Within OFR2, Hf4Ru3Zn (space group P4/mmm) (at 8 GPa) is found to have a density of states within about 0.2 eV of the Fermi level of 0.239 states/eV per atom.
FeAlSn (space group I4mm) was studied in WC, where its density of states within about 0.2 eV of the Fermi level equals 0.207 states/eV per atom, its mean Fermi velocity equals 5.586 10⁵ m/s, its spin polarisation near the Fermi level equals 79.28 % and its largest spin moment on one atom equals 1.138 μB.
Within r2SCAN, AsSc2Te (space group R-3m) (+3% uniaxial deformation along [11-20], cell otherwise fixed) is found to have a density of states within about 0.2 eV of the Fermi level of 0.498 states/eV per atom, a mean Fermi velocity of 4.383 10⁵ m/s, an energy relative to the unstrained cell of 8.921 meV/atom and a uniaxial stress, positive in tension of 3.971 GPa.
Within HSE06, HfMg2Sb4Zr (space group P2/m) is found to have a density of states within about 0.2 eV of the Fermi level of 0.179 states/eV per atom.
Within LDA, Mo6Nb (space group Fmmm) is found to have a density of states within about 0.2 eV of the Fermi level of 0.542 states/eV per atom.
Within v2-sregTM, CrFe3Te4 (space group P-43m) (biaxial ε∥ = -2%, (001) plane) (remark: doubtful: the cells may be in different spin or electronic states, so their differences needn't come from the stated change) is found to have a density of states within about 0.2 eV of the Fermi level of 0.390 states/eV per atom, a spin polarisation near the Fermi level of -22.48 % and a largest spin moment on one atom of 2.478 μB.
Within PBEsol, LaMn4Si4Y (space group Cmmm) is found to have a density of states within about 0.2 eV of the Fermi level of 0.559 states/eV per atom, a spin polarisation near the Fermi level of -9.89 %, a shear modulus (Hill average) of 72.19 GPa, a Young's modulus (Hill average) of 183.2 GPa, a largest spin moment on one atom of 1.775 μB and a Poisson's ratio (Hill average) of 0.269.
Within r2SCAN, C15 Co2Ti (space group Fd-3m) is found to have a density of states within about 0.2 eV of the Fermi level of 1.335 states/eV per atom, a shear modulus (Hill average) of 114.7 GPa, a Young's modulus (Hill average) of 294.6 GPa, an elastic constant C11 of 353.5 GPa, an elastic constant C12 of 164.8 GPa and an elastic constant C44 of 130.7 GPa.
Cu6Ge (space group R-3m) (fixed Cu6Sn cell) was studied in r2SCAN, where its density of states within about 0.2 eV of the Fermi level equals 0.287 states/eV per atom.
Within mBEEF, CV3 (space group Cmcm) is found to have a density of states within about 0.2 eV of the Fermi level of 0.497 states/eV per atom.
Within GAM, Ag4Ba2PSn3 (space group P-4m2) (sheared by +4.5% between the [110] and [001] axes) is found to have a density of states within about 0.2 eV of the Fermi level of 0.480 states/eV per atom.
Within LDA, BaS2Y2 (space group I4/mmm) is found to have a density of states within about 0.2 eV of the Fermi level of 0.828 states/eV per atom.
Within optPBE-vdW, AuNiS2 (space group P6_3/mmc) is found to have a density of states within about 0.2 eV of the Fermi level of 0.610 states/eV per atom.
Within r2SCAN, Ag2Au (space group P-3m1) is found to have a density of states within about 0.2 eV of the Fermi level of 0.260 states/eV per atom, a mean Fermi velocity of 13.58 10⁵ m/s, a shear modulus (Hill average) of 27.06 GPa, a Young's modulus (Hill average) of 75.50 GPa, an elastic constant C11 of 160.2 GPa and an elastic constant C12 of 102.9 GPa.
MnTe2 (space group R-3m) (biaxial ε∥ = -1.6%, (0001) plane) was studied in LDA, where its density of states within about 0.2 eV of the Fermi level equals 0.740 states/eV per atom, its spin polarisation near the Fermi level equals -18.98 % and its largest spin moment on one atom equals 3.005 μB. Experiment gives unstrained MnTe2 (pyrite, Pa-3) an ordered moment of 5 μB (for Mn).
Within OFR2, B19 PtTi ((100)-plane biaxial strain: +2%, cell clamped out of plane) is found to have a density of states within about 0.2 eV of the Fermi level of 1.007 states/eV per atom and a mean Fermi velocity of 3.073 10⁵ m/s.
C4Cr3Nb (space group Pm-3m) (biaxial ε∥ = -1%, (001) plane) was studied in PBEsol+SOC, where its density of states within about 0.2 eV of the Fermi level equals 0.949 states/eV per atom, its largest spin moment on one atom equals 0.917 μB and its largest orbital moment on one atom, in size equals 0.012 μB.
Within r2SCAN, InMg4PdPt2 (space group R-3m) is found to have a density of states within about 0.2 eV of the Fermi level of 0.263 states/eV per atom, a shear modulus (Hill average) of 34.57 GPa, a Young's modulus (Hill average) of 93.05 GPa, an elastic constant C11 of 170.5 GPa, an elastic constant C12 of 79.11 GPa and an elastic constant C13 of 55.68 GPa.
Within PBEsol, Ge2Hg2STe3 (space group P4/mmm) is found to have a density of states within about 0.2 eV of the Fermi level of 0.315 states/eV per atom.
Within PBEsol, F6MgTc (space group R-3) (at 5 GPa) (remark: doubtful: the average over energy may be far from the value at the Fermi level itself, and can even change the other way) is found to have a density of states within about 0.2 eV of the Fermi level of 1.924 states/eV per atom.
Ga2InPt2Sc (space group P-3m1) (at 2.5 GPa) was studied in MS-PBEl (remark: doubtful: the cell may not be fully relaxed), where its density of states within about 0.2 eV of the Fermi level equals 0.405 states/eV per atom.
CoCu2Sc3 (space group P4/mmm) was studied in PBEsol, where its density of states within about 0.2 eV of the Fermi level equals 0.741 states/eV per atom, its spin polarisation near the Fermi level equals -3.01 %, its largest spin moment on one atom equals 0.376 μB, its magnetocrystalline anisotropy (positive for an easy axis) equals 0.002 meV/atom, its magnetocrystalline anisotropy per volume (positive for an easy axis) equals 0.021 MJ/m³ and its orbital moment of the most magnetic element equals 0.026 μB.
PSb2Sc4Te (space group P4/mmm) was studied in r2SCAN, where its density of states within about 0.2 eV of the Fermi level equals 0.263 states/eV per atom.
Fe5Ir (space group C2/m) was studied in r2SCAN, where its density of states within about 0.2 eV of the Fermi level equals 1.479 states/eV per atom.